Computed values

amorphous SiO₂ with 4.1 OH/nm², band of the Hf-O stretch of OH bonded to Hf (the lower in wavenumber of 2 such; one mode per cell) at the reacting site before the step O-H* + O-Hf(OH)3* → (O)2Hf(OH)2* + H2O (earlier: HfCl4 binds at O-H and loses Cl as HCl, then H2O replaces the grafted group's Cl with OH, releasing HCl (three times)), supercell cross-section 1.5 nm²
functional: DFT (PBEsol)
remark: not checked against measurements; one small patch, and a learned potential made the glass; rough, from few k-points
infrared intensity (per cell, summed over both in-plane directions): 53 km/mol